Relaxed structures from a DFT study of Hf on Al's site next to Mg on Al's site in AlN (P63mc)

They can include metastable forms and reference structures, such as a clean host or a free molecule. Learned potentials proposed many of the starting structures, and made any amorphous part.

A periodic cell (Al148HfMgN150), relaxed in r2SCAN:
300
Lattice="15.5355 0 0 -7.7677 13.4541 0 0 0 14.9367" pbc="T T T"
Al -0.002 1.792 0.002
Al 3.106 1.794 0
Al 6.214 1.795 0.001
Al 9.32 1.794 0.003
Al 12.427 1.793 0
Al -1.555 4.481 0.001
Al 1.553 4.481 0.002
Al 4.661 4.485 0.001
Al 7.767 4.485 0.002
Al 10.873 4.484 0.002
Al -3.111 7.174 0.005
Al 0 7.178 0.015
Al 3.109 7.173 0
Al 6.213 7.176 0.003
Al 9.319 7.176 0.002
Al -4.666 9.869 0.001
Al -1.553 9.867 0.015
Al 1.552 9.866 0.035
Al 7.766 9.867 0
Al -6.217 12.558 0.002
Al -3.111 12.56 0.002
Al -0.001 12.562 0
Al 6.213 12.557 0.002
N -0.001 1.792 1.9
N 3.104 1.793 1.898
N 6.211 1.797 1.898
N 9.32 1.795 1.901
N 12.43 1.795 1.896
N -1.555 4.477 1.896
N 1.552 4.477 1.898
N 4.661 4.482 1.898
N 7.767 4.485 1.901
N 10.873 4.484 1.9
N -3.113 7.173 1.9
N -0.003 7.171 1.916
N 3.111 7.163 1.886
N 6.214 7.175 1.901
N 9.319 7.176 1.9
N -4.669 9.87 1.896
N -1.56 9.868 1.916
N 1.548 9.864 1.948
N 4.672 9.873 1.886
N 7.768 9.869 1.896
N -6.217 12.558 1.9
N -3.115 12.561 1.898
N -0.01 12.569 1.886
N 3.117 12.565 1.886
N 6.215 12.559 1.9
Al 1.552 0.897 2.488
Al 4.659 0.901 2.487
Al 7.764 0.902 2.493
Al 10.876 0.899 2.491
Al 13.98 0.896 2.489
Al -0.001 3.584 2.489
Al 3.109 3.586 2.487
Al 6.213 3.588 2.491
Al 9.319 3.587 2.491
Al 12.425 3.584 2.488
Al -1.564 6.267 2.482
Al 1.564 6.272 2.481
Al 4.662 6.275 2.494
Al 7.765 6.278 2.491
Al 10.869 6.276 2.492
Al -3.123 8.968 2.482
Al -0.015 8.962 2.541
Al 3.134 8.955 2.498
Al 6.216 8.971 2.491
Al 9.315 8.97 2.488
Al -4.665 11.663 2.489
Al -1.555 11.673 2.481
Al 1.554 11.692 2.498
Al 4.659 11.66 2.489
Al 7.765 11.66 2.489
N 3.24 8.894 4.347
N 1.554 11.815 4.347
N 1.552 0.897 4.389
N 4.655 0.905 4.387
N 7.752 0.926 4.392
N 10.888 0.926 4.387
N 13.983 0.898 4.39
N 0 3.582 4.39
N 3.11 3.581 4.387
N 6.214 3.589 4.39
N 9.319 3.592 4.391
N 12.423 3.584 4.386
N -1.583 6.24 4.378
N 1.568 6.26 4.378
N 4.677 6.251 4.392
N 7.77 6.276 4.391
N 10.868 6.276 4.392
N -0.119 8.902 4.448
N -3.156 8.964 4.378
N 6.245 8.967 4.387
N 9.314 8.968 4.386
N -4.667 11.664 4.39
N -1.564 11.683 4.378
N 4.662 11.662 4.39
N 7.768 11.662 4.39
Al -0.016 7.109 4.919
Al -1.62 9.887 4.919
Mg 1.604 9.896 4.892
Al -0.001 1.789 4.979
Al 3.104 1.793 4.977
Al 6.207 1.803 4.98
Al 9.321 1.797 4.974
Al 12.432 1.798 4.979
Al -1.563 4.462 4.975
Al 1.559 4.471 4.973
Al 4.664 4.475 4.98
Al 7.766 4.485 4.977
Al 10.872 4.482 4.977
Al -3.114 7.172 4.967
Al 3.13 7.168 4.967
Al 6.216 7.175 4.974
Al 9.317 7.176 4.977
Al -4.686 9.871 4.975
Al 4.683 9.854 4.969
Al 7.772 9.869 4.979
Al -6.22 12.561 4.979
Al -3.117 12.571 4.973
Al 0.004 12.582 4.967
Al 3.107 12.584 4.969
Al 6.212 12.557 4.978
N 0.004 7.007 6.833
N -1.698 9.955 6.833
N -0.001 1.787 6.879
N 3.102 1.792 6.879
N 6.209 1.798 6.884
N 9.321 1.798 6.88
N 12.432 1.794 6.881
N -1.566 4.448 6.878
N 1.565 4.448 6.877
N 4.661 4.48 6.884
N 7.767 4.485 6.88
N 10.875 4.485 6.88
N -3.101 7.18 6.88
N 3.108 7.169 6.885
N 6.217 7.175 6.88
N 9.321 7.177 6.88
N -4.699 9.875 6.878
N 4.695 9.872 6.88
N 7.769 9.871 6.881
N -6.222 12.561 6.879
N -3.134 12.587 6.877
N -0.006 12.562 6.885
N 3.128 12.586 6.88
N 6.218 12.56 6.88
N 1.669 9.934 6.964
Hf -0.009 8.965 7.372
Al 1.551 0.896 7.469
Al 4.652 0.913 7.472
Al 7.766 0.907 7.468
Al 10.88 0.91 7.47
Al 13.981 0.895 7.469
Al 0 3.573 7.468
Al 3.116 3.573 7.472
Al 6.216 3.59 7.471
Al 9.319 3.59 7.467
Al 12.418 3.574 7.473
Al -1.585 6.216 7.47
Al 1.591 6.217 7.47
Al 4.668 6.273 7.468
Al 7.767 6.277 7.467
Al 10.869 6.276 7.467
Al -3.177 8.975 7.471
Al 3.171 8.968 7.48
Al 6.228 8.969 7.47
Al 9.303 8.969 7.473
Al -4.674 11.669 7.468
Al -1.589 11.725 7.47
Al 1.584 11.718 7.48
Al 4.666 11.664 7.465
Al 7.765 11.662 7.469
N 1.553 0.898 9.37
N 4.659 0.901 9.372
N 7.766 0.901 9.37
N 10.875 0.904 9.372
N 13.981 0.898 9.37
N -0.001 3.587 9.37
N 3.108 3.586 9.372
N 6.215 3.589 9.371
N 9.321 3.59 9.368
N 12.426 3.588 9.373
N -1.555 6.274 9.368
N 1.554 6.275 9.37
N 4.662 6.276 9.371
N 7.769 6.278 9.368
N 10.876 6.28 9.368
N -3.112 8.972 9.369
N -0.01 8.965 9.433
N 3.123 8.963 9.385
N 6.22 8.968 9.372
N 9.32 8.968 9.373
N -4.662 11.662 9.37
N -1.557 11.664 9.371
N 1.555 11.679 9.385
N 4.66 11.661 9.371
N 7.768 11.661 9.37
Al -0.001 1.792 9.96
Al 3.105 1.794 9.963
Al 6.213 1.798 9.961
Al 9.321 1.798 9.959
Al 12.429 1.794 9.962
Al -1.556 4.476 9.965
Al 1.555 4.476 9.964
Al 4.663 4.484 9.961
Al 7.768 4.486 9.959
Al 10.872 4.485 9.96
Al -0.001 7.143 9.993
Al -3.111 7.174 9.964
Al 3.113 7.172 9.968
Al 6.216 7.175 9.959
Al 9.319 7.175 9.96
Al -4.67 9.87 9.965
Al -1.582 9.883 9.993
Al 1.583 9.884 9.969
Al 4.671 9.868 9.967
Al 7.768 9.868 9.962
Al -6.218 12.559 9.96
Al -3.114 12.564 9.965
Al -0.001 12.566 9.968
Al 3.113 12.567 9.967
Al 6.214 12.558 9.958
N -0.001 1.794 11.858
N 3.105 1.794 11.86
N 6.213 1.795 11.859
N 9.32 1.796 11.857
N 12.429 1.795 11.859
N -1.554 4.486 11.862
N 1.553 4.484 11.861
N 4.66 4.484 11.859
N 7.767 4.486 11.858
N 10.874 4.486 11.858
N -3.106 7.177 11.862
N -0.001 7.171 11.875
N 3.105 7.174 11.866
N 6.215 7.175 11.857
N 9.321 7.175 11.858
N -4.661 9.867 11.862
N -1.559 9.869 11.875
N 1.556 9.869 11.863
N 4.662 9.867 11.864
N 7.768 9.868 11.859
N -6.215 12.558 11.858
N -3.109 12.558 11.861
N -0.003 12.557 11.866
N 3.108 12.56 11.864
N 6.215 12.559 11.856
Al 1.552 0.897 12.45
Al 7.767 0.901 12.45
Al 10.874 0.9 12.45
Al 13.981 0.897 12.449
Al 6.214 3.589 12.449
Al 9.32 3.589 12.45
Al 12.426 3.587 12.45
Al 4.663 6.278 12.449
Al 7.767 6.278 12.45
Al 6.216 8.968 12.449
Al 9.319 8.969 12.45
Al 4.663 11.662 12.449
Al 7.766 11.661 12.449
Al 4.66 0.899 12.45
Al -0.001 3.586 12.451
Al 3.108 3.587 12.45
Al -1.557 6.276 12.462
Al 1.556 6.275 12.461
Al 10.873 6.278 12.45
Al -3.112 8.969 12.462
Al 0.004 8.972 12.459
Al 3.108 8.971 12.458
Al -4.663 11.662 12.451
Al -1.557 11.666 12.461
Al 1.554 11.662 12.458
N 1.552 0.897 14.347
N 4.66 0.898 14.347
N 7.767 0.901 14.344
N 10.873 0.9 14.345
N 13.981 0.897 14.346
N -0.001 3.586 14.347
N 3.107 3.588 14.347
N 6.214 3.589 14.346
N 9.32 3.589 14.348
N 12.426 3.589 14.347
N 4.663 6.277 14.344
N 7.767 6.279 14.348
N 10.873 6.279 14.348
N 6.215 8.968 14.345
N 9.32 8.969 14.346
N -4.663 11.662 14.347
N 4.663 11.663 14.342
N 7.767 11.661 14.346
N -1.555 6.279 14.357
N 1.55 6.277 14.355
N -3.108 8.97 14.357
N 0.001 8.971 14.359
N 3.103 8.972 14.357
N -1.558 11.66 14.355
N 1.552 11.657 14.357
Al 4.663 9.87 14.935
Al 3.11 12.559 14.935

A periodic cell (Al148HfMgN150, charge -1, net moment 1 μB), relaxed in r2SCAN:
300
Lattice="15.5355 0 0 -7.7677 13.4541 0 0 0 14.9367" pbc="T T T"
Al 0 1.794 0.002
Al 3.105 1.794 0.002
Al 6.212 1.791 0.003
Al 9.32 1.792 0
Al 12.427 1.793 0
Al -1.551 4.481 0.002
Al 1.552 4.484 0.002
Al 4.655 4.482 0.003
Al 7.762 4.483 0.006
Al 10.876 4.481 0.009
Al -3.102 7.174 0.005
Al 0.003 7.176 0.003
Al 3.103 7.176 0.003
Al 6.21 7.172 0.006
Al -4.66 9.872 0.005
Al -1.551 9.868 0.003
Al 1.554 9.867 0.001
Al 4.658 9.867 0
Al 7.765 9.87 0.009
Al -6.217 12.562 0.002
Al -3.106 12.56 0.003
Al 0 12.558 0.001
Al 3.106 12.557 0.001
Al 6.212 12.558 0
N 0 1.794 1.901
N 3.105 1.794 1.901
N 6.213 1.79 1.899
N 9.32 1.789 1.895
N 12.428 1.792 1.897
N -1.551 4.481 1.898
N 1.552 4.484 1.901
N 4.655 4.482 1.897
N 7.765 4.485 1.906
N 10.877 4.482 1.904
N -3.106 7.174 1.904
N 0.003 7.177 1.899
N 3.103 7.177 1.899
N 6.212 7.173 1.906
N 9.316 7.173 1.902
N -4.661 9.869 1.904
N -1.549 9.869 1.9
N 1.554 9.868 1.899
N 4.655 9.869 1.895
N 7.766 9.87 1.904
N -6.217 12.562 1.898
N -3.105 12.559 1.899
N 0.001 12.558 1.899
N 3.106 12.557 1.899
N 6.211 12.558 1.897
Al 1.553 0.898 2.494
Al 4.66 0.898 2.492
Al 7.767 0.897 2.492
Al 10.873 0.896 2.489
Al 13.981 0.897 2.489
Al 0 3.587 2.494
Al 3.106 3.588 2.494
Al 6.209 3.586 2.489
Al 9.318 3.583 2.484
Al 12.431 3.585 2.488
Al -1.55 6.276 2.484
Al 1.553 6.278 2.492
Al 4.656 6.276 2.489
Al 7.767 6.279 2.513
Al 10.871 6.279 2.492
Al -3.105 8.971 2.482
Al 0.002 8.969 2.489
Al 3.106 8.969 2.492
Al 6.208 8.97 2.484
Al 9.319 8.966 2.492
Al -4.662 11.666 2.484
Al -1.553 11.663 2.489
Al 1.553 11.66 2.491
Al 4.659 11.66 2.489
Al 7.766 11.665 2.488
N 1.552 0.898 4.392
N 4.656 0.896 4.388
N 7.766 0.896 4.39
N 10.876 0.894 4.385
N 13.983 0.898 4.386
N 0 3.587 4.392
N 3.103 3.586 4.392
N 6.201 3.58 4.377
N 9.324 3.575 4.368
N 12.438 3.582 4.381
N -1.545 6.274 4.377
N 1.55 6.276 4.388
N 4.647 6.272 4.377
N 7.769 6.28 4.423
N 10.878 6.275 4.392
N -3.099 8.974 4.374
N 0.004 8.968 4.385
N 3.105 8.969 4.39
N 6.204 8.979 4.368
N 9.32 8.975 4.392
N -4.661 11.671 4.377
N -1.554 11.665 4.385
N 1.553 11.66 4.389
N 4.659 11.663 4.385
N 7.767 11.672 4.381
Al -0.001 1.794 4.982
Al 3.107 1.794 4.983
Al 6.21 1.793 4.984
Al 9.322 1.791 4.983
Al 12.428 1.791 4.977
Al -1.553 4.486 4.981
Al 1.553 4.485 4.983
Al 4.661 4.485 4.983
Al 7.765 4.459 4.99
Al 10.873 4.468 4.956
Al -3.093 7.179 4.958
Al 0 7.174 4.981
Al 3.104 7.173 4.984
Al 6.19 7.186 4.99
Al 9.332 7.182 5.02
Al -4.651 9.877 4.958
Al -1.547 9.871 4.971
Al 1.554 9.866 4.981
Al 4.658 9.869 4.983
Al 7.752 9.874 4.956
Al -6.213 12.558 4.981
Al -3.109 12.559 4.981
Al -0.001 12.558 4.981
Al 3.107 12.557 4.98
Al 6.211 12.559 4.977
N 7.765 4.338 6.838
N 10.881 4.447 6.842
N -3.061 7.185 6.843
N 6.085 7.247 6.838
N -4.629 9.903 6.843
N 7.738 9.891 6.842
N -0.001 1.794 6.882
N 3.103 1.792 6.883
N 6.198 1.764 6.879
N 9.334 1.764 6.88
N 12.432 1.785 6.875
N -1.553 4.487 6.883
N 1.55 4.483 6.883
N 4.656 4.482 6.882
N -0.001 7.177 6.88
N 3.073 7.177 6.879
N 9.44 7.244 6.915
N -1.537 9.877 6.861
N 1.552 9.87 6.879
N 4.64 9.893 6.88
N -6.212 12.558 6.883
N -3.107 12.557 6.88
N 0.001 12.555 6.879
N 3.105 12.557 6.878
N 6.208 12.566 6.875
Al 10.94 6.248 7.379
Mg 7.727 6.256 7.432
Al -3.093 8.978 7.44
Al 9.327 9.042 7.379
Al 1.553 0.896 7.473
Al 4.654 0.888 7.474
Al 7.766 0.895 7.466
Al 10.879 0.89 7.47
Al 13.982 0.898 7.469
Al -0.001 3.588 7.473
Al 3.107 3.588 7.472
Al 6.215 3.564 7.464
Al 9.314 3.566 7.457
Al 12.432 3.576 7.463
Al -1.548 6.285 7.486
Al 1.542 6.278 7.474
Al 4.64 6.292 7.464
Al 0.001 8.971 7.467
Al 3.104 8.97 7.466
Al 6.191 8.975 7.457
Al -4.652 11.663 7.486
Al -1.552 11.662 7.467
Al 1.553 11.66 7.468
Al 4.656 11.668 7.47
Al 7.759 11.67 7.463
N 11.032 6.134 9.253
N -3.061 8.997 9.324
N 9.275 9.179 9.253
N 1.553 0.896 9.372
N 4.652 0.888 9.374
N 7.766 0.893 9.371
N 10.877 0.891 9.373
N 13.984 0.898 9.369
N 12.454 3.548 9.365
N -0.001 3.589 9.372
N 3.1 3.584 9.373
N 6.192 3.556 9.372
N 9.319 3.574 9.372
N -1.554 6.293 9.386
N 1.541 6.277 9.374
N 4.622 6.276 9.372
N 0.011 8.972 9.369
N 3.103 8.971 9.371
N 6.2 8.975 9.372
N -4.649 11.654 9.386
N -1.546 11.669 9.369
N 1.554 11.661 9.37
N 4.656 11.666 9.373
N 7.746 11.703 9.365
N 7.665 6.22 9.5
Al 10.902 4.417 9.946
Hf 9.427 7.237 9.85
Al -1.538 9.876 9.949
Al 7.723 9.925 9.946
Al 0 1.794 9.958
Al 3.106 1.792 9.959
Al 6.205 1.779 9.96
Al 9.319 1.786 9.958
Al 12.435 1.778 9.962
Al 7.739 4.449 9.978
Al -1.556 4.495 9.957
Al 1.551 4.485 9.959
Al 4.658 4.484 9.955
Al -3.136 7.219 9.99
Al -0.006 7.179 9.964
Al 3.089 7.176 9.96
Al 6.168 7.169 9.978
Al -4.638 9.821 9.99
Al 1.555 9.868 9.958
Al 4.652 9.869 9.958
Al -6.207 12.551 9.957
Al -3.107 12.551 9.964
Al 0.002 12.559 9.958
Al 3.104 12.556 9.961
Al 6.203 12.572 9.962
N -0.002 1.793 11.859
N 3.105 1.793 11.861
N 6.211 1.785 11.863
N 9.323 1.79 11.862
N 12.428 1.791 11.864
N -1.552 4.482 11.862
N 1.551 4.484 11.861
N 4.657 4.483 11.863
N 7.759 4.455 11.885
N 10.877 4.487 11.853
N -3.083 7.171 11.901
N 0.005 7.178 11.866
N 3.097 7.178 11.863
N 6.184 7.184 11.885
N -4.653 9.89 11.901
N -1.553 9.867 11.857
N 1.553 9.869 11.86
N 4.657 9.871 11.862
N 7.77 9.867 11.853
N -6.216 12.56 11.862
N -3.103 12.561 11.866
N 0.001 12.556 11.86
N 3.105 12.557 11.861
N 6.211 12.559 11.864
N 9.303 7.166 11.965
Al 1.551 0.898 12.447
Al 7.767 0.896 12.448
Al 10.874 0.895 12.449
Al -0.001 3.586 12.447
Al 3.104 3.587 12.448
Al 12.43 3.588 12.449
Al 7.734 6.26 12.448
Al -0.001 8.97 12.448
Al 3.105 8.97 12.448
Al -1.554 11.66 12.448
Al 1.552 11.66 12.449
Al 4.658 11.661 12.449
Al 7.769 11.662 12.449
Al 4.659 0.896 12.45
Al 13.982 0.898 12.451
Al 6.205 3.576 12.457
Al 9.321 3.586 12.454
Al -1.54 6.274 12.459
Al 1.552 6.278 12.45
Al 4.646 6.277 12.457
Al 10.891 6.283 12.474
Al -3.106 8.97 12.461
Al 6.212 8.971 12.454
Al 9.333 8.982 12.474
Al -4.658 11.675 12.459
N 1.551 0.899 14.347
N 4.658 0.898 14.35
N 7.766 0.896 14.348
N 10.875 0.895 14.348
N 13.982 0.898 14.35
N 0 3.585 14.347
N 3.103 3.586 14.348
N 12.429 3.586 14.349
N 1.553 6.277 14.35
N 0.001 8.97 14.349
N 3.105 8.97 14.348
N -1.553 11.661 14.349
N 1.553 11.66 14.348
N 4.659 11.662 14.348
N 7.766 11.662 14.349
N 6.207 3.582 14.356
N 9.323 3.586 14.355
N -1.546 6.274 14.36
N 4.652 6.276 14.356
N 7.752 6.27 14.358
N 10.88 6.273 14.369
N -3.105 8.971 14.362
N 6.213 8.973 14.355
N 9.318 8.977 14.369
N -4.662 11.67 14.36
Al 9.311 7.17 14.931

A periodic cell (Al148HfMgN150, charge +1, net moment 1 μB), relaxed in HSEsol:
300
Lattice="15.4668 0 0 -7.7334 13.3947 0 0 0 14.8366" pbc="T T T"
Al 0.007 1.791 0.001
Al 3.091 1.789 0
Al 6.175 1.795 0.002
Al 9.242 1.849 0.007
Al 12.409 1.853 0.008
Al -1.539 4.479 0.002
Al 1.547 4.463 0
Al 4.636 4.464 -0.001
Al 7.722 4.48 0.002
Al 10.825 4.481 -0.001
Al -3.096 7.144 -0.001
Al -0.012 7.125 0.004
Al 3.095 7.131 0.002
Al 6.193 7.128 0.002
Al 1.51 9.74 0.018
Al -4.642 9.821 -0.001
Al -1.561 9.815 0.001
Al 4.675 9.76 0.007
Al 7.746 9.815 -0.001
Al -6.171 12.503 0.002
Al -3.117 12.503 0.004
Al -0.091 12.513 0.018
Al 6.262 12.501 0.008
N 0 1.787 1.89
N 3.088 1.789 1.89
N 6.171 1.81 1.89
N 9.279 1.793 1.894
N 12.386 1.81 1.893
N -1.547 4.464 1.891
N 1.545 4.461 1.89
N 4.637 4.464 1.888
N 7.73 4.469 1.892
N 10.825 4.467 1.891
N -3.097 7.142 1.89
N -0.015 7.116 1.893
N 3.105 7.119 1.89
N 6.188 7.141 1.892
N 9.278 7.144 1.889
N 1.544 9.689 1.877
N -4.645 9.822 1.89
N -1.552 9.821 1.894
N 4.644 9.82 1.894
N 7.734 9.821 1.891
N -6.188 12.504 1.891
N -3.126 12.504 1.893
N 6.213 12.502 1.893
N -0.119 12.568 1.877
N 3.196 12.562 1.933
Mg 1.508 11.587 2.432
Al 1.547 0.894 2.473
Al 4.633 0.896 2.47
Al 7.708 0.913 2.473
Al 10.842 0.944 2.502
Al 13.926 0.897 2.478
Al 0 3.573 2.473
Al 3.092 3.572 2.472
Al 6.18 3.583 2.475
Al 9.276 3.585 2.479
Al 12.377 3.59 2.481
Al -1.557 6.244 2.477
Al 1.545 6.245 2.47
Al 4.646 6.241 2.475
Al 7.735 6.253 2.476
Al 10.823 6.255 2.473
Al -3.099 8.927 2.472
Al -0.014 8.898 2.472
Al 3.097 8.899 2.473
Al 6.195 8.921 2.479
Al 9.281 8.926 2.473
Al -4.652 11.605 2.477
Al -1.582 11.614 2.472
Al 4.691 11.598 2.502
Al 7.75 11.604 2.481
N 1.545 0.893 4.363
N 4.638 0.894 4.363
N 7.729 0.906 4.371
N 10.83 0.91 4.383
N 13.917 0.892 4.37
N -0.002 3.572 4.363
N 3.092 3.572 4.363
N 6.185 3.578 4.365
N 9.279 3.574 4.368
N 12.372 3.577 4.369
N -1.554 6.247 4.366
N 4.644 6.248 4.365
N 1.546 6.25 4.363
N 7.734 6.252 4.365
N 10.823 6.252 4.363
N -3.098 8.928 4.363
N -0.01 8.919 4.369
N 3.102 8.921 4.371
N 6.187 8.929 4.368
N 9.278 8.928 4.363
N -4.648 11.606 4.366
N -1.562 11.607 4.369
N 4.655 11.605 4.383
N 7.736 11.607 4.369
N 1.544 11.608 4.595
Al 0.002 1.788 4.946
Al 3.09 1.788 4.944
Al 6.175 1.799 4.946
Al -1.546 4.466 4.949
Al 1.546 4.463 4.944
Al 4.637 4.464 4.948
Al 7.73 4.469 4.948
Al 10.825 4.471 4.949
Al -3.098 7.143 4.946
Al -0.008 7.129 4.946
Al 3.098 7.128 4.946
Al 6.188 7.14 4.948
Al 9.279 7.144 4.947
Al -4.644 9.82 4.946
Al -1.556 9.818 4.947
Al 7.736 9.82 4.949
Al -6.186 12.504 4.949
Al -3.111 12.504 4.946
Al 9.275 1.797 4.961
Al 12.383 1.801 4.962
Al 1.544 9.743 4.968
Al 4.646 9.814 4.961
Al -0.071 12.541 4.968
Al 3.157 12.54 4.974
Al 6.204 12.504 4.962
N 0 1.787 6.835
N 3.091 1.787 6.834
N 6.183 1.788 6.835
N 9.28 1.787 6.85
N 12.372 1.787 6.85
N -1.547 4.464 6.837
N 1.545 4.464 6.834
N 4.637 4.464 6.836
N 7.731 4.465 6.836
N 10.826 4.467 6.837
N -3.096 7.143 6.835
N -0.001 7.142 6.835
N 3.092 7.142 6.835
N 6.185 7.143 6.836
N 9.279 7.144 6.836
N -4.642 9.823 6.835
N -1.551 9.821 6.836
N 7.733 9.822 6.837
N -6.188 12.504 6.837
N -3.097 12.503 6.835
N 6.186 12.501 6.85
N 1.545 9.822 6.853
N 4.64 9.824 6.85
N -0.003 12.503 6.853
N 3.097 12.505 6.859
Al 1.547 0.895 7.418
Al 4.635 0.895 7.418
Al 7.727 0.907 7.425
Al 10.826 0.904 7.44
Al 13.925 0.897 7.422
Al 0.001 3.573 7.418
Al 3.091 3.572 7.418
Al 6.183 3.575 7.419
Al 9.278 3.581 7.42
Al 12.373 3.58 7.421
Al -1.55 6.25 7.417
Al 1.545 6.247 7.418
Al 4.64 6.248 7.419
Al 7.733 6.252 7.417
Al 10.825 6.253 7.419
Al -3.1 8.927 7.418
Al -0.016 8.921 7.422
Al 3.102 8.919 7.425
Al 6.193 8.925 7.42
Al 9.28 8.928 7.419
Al -4.644 11.608 7.417
Al -1.563 11.601 7.422
Al 1.547 11.61 7.433
Al 4.648 11.604 7.44
Al 7.739 11.606 7.421
N 1.546 0.894 9.308
N 4.637 0.894 9.306
N 7.727 0.894 9.309
N 10.825 0.888 9.338
N 13.924 0.896 9.309
N 0 3.572 9.308
N 3.091 3.572 9.307
N 6.185 3.572 9.307
N 9.278 3.577 9.307
N 12.372 3.577 9.308
N 1.545 6.249 9.306
N -1.549 6.252 9.305
N 4.639 6.25 9.307
N 7.733 6.252 9.306
N 10.825 6.252 9.308
N -3.096 8.929 9.306
N -0.004 8.928 9.307
N 3.09 8.925 9.309
N 6.189 8.927 9.307
N 9.28 8.929 9.308
N -4.641 11.607 9.305
N -1.551 11.607 9.307
N 1.548 11.611 9.331
N 4.634 11.611 9.338
N 7.736 11.606 9.308
Al 0.005 1.79 9.892
Al 3.091 1.787 9.89
Al 6.178 1.79 9.891
Al 9.267 1.797 9.883
Al 12.385 1.796 9.884
Al -1.545 4.468 9.887
Al 1.546 4.464 9.89
Al 4.637 4.464 9.89
Al 7.729 4.469 9.888
Al 10.825 4.47 9.889
Al -3.095 7.144 9.889
Al -0.002 7.138 9.888
Al 3.091 7.136 9.891
Al 6.187 7.14 9.888
Al 9.279 7.144 9.889
Al -4.642 9.822 9.889
Al -1.553 9.82 9.889
Al 1.542 9.811 9.888
Al 4.642 9.808 9.883
Al 7.736 9.82 9.889
Al -6.184 12.503 9.887
Al -3.1 12.504 9.888
Al -0.014 12.505 9.888
Al 3.09 12.501 9.925
Al 6.2 12.508 9.884
N 0.002 1.788 11.783
N 3.092 1.787 11.78
N 6.181 1.788 11.781
N 9.263 1.8 11.769
N 12.387 1.799 11.77
N -1.543 4.468 11.775
N 1.546 4.464 11.78
N 4.637 4.464 11.779
N 7.727 4.469 11.776
N 10.825 4.467 11.78
N -3.095 7.144 11.778
N -0.002 7.137 11.775
N 3.091 7.139 11.781
N 6.186 7.138 11.776
N 9.278 7.144 11.779
N -4.641 9.823 11.778
N -1.55 9.822 11.777
N 1.541 9.806 11.776
N 4.643 9.803 11.769
N 7.733 9.822 11.78
N -6.183 12.505 11.775
N -3.101 12.505 11.775
N -0.019 12.506 11.776
N 6.204 12.509 11.77
N 3.089 12.5 11.873
Al 10.825 0.954 12.312
Al 1.491 11.578 12.336
Al 4.691 11.578 12.312
Al 1.549 0.894 12.362
Al 4.635 0.894 12.363
Al 7.723 0.899 12.358
Al 13.926 0.898 12.359
Al 0.001 3.575 12.362
Al 3.092 3.572 12.362
Al 6.183 3.575 12.361
Al 9.272 3.589 12.359
Al 12.378 3.589 12.358
Al 1.544 6.248 12.363
Al 4.64 6.247 12.361
Al -1.549 6.251 12.36
Al 7.733 6.251 12.361
Al 10.825 6.255 12.362
Al -3.099 8.928 12.363
Al -0.014 8.915 12.359
Al 3.093 8.919 12.358
Al 6.197 8.916 12.359
Al 9.282 8.928 12.362
Al -4.642 11.608 12.36
Al -1.568 11.605 12.359
Al 7.75 11.606 12.358
N 7.735 0.9 14.25
N 10.827 1.05 14.207
N 9.268 3.606 14.25
N 12.383 3.607 14.247
N -1.553 6.251 14.248
N -0.031 8.899 14.244
N 3.099 8.93 14.25
N 6.21 8.903 14.25
N 1.413 11.532 14.245
N 4.776 11.532 14.207
N -4.644 11.605 14.248
N -1.59 11.599 14.244
N 7.767 11.601 14.247
N 1.546 0.893 14.254
N 4.637 0.893 14.255
N 13.914 0.89 14.257
N -0.002 3.573 14.254
N 3.092 3.572 14.252
N 6.185 3.576 14.251
N 1.544 6.25 14.255
N 4.642 6.249 14.251
N 7.735 6.253 14.25
N 10.825 6.257 14.251
N -3.102 8.926 14.252
N 9.284 8.926 14.251
Al 9.28 7.145 14.835
Hf 3.106 12.51 14.765
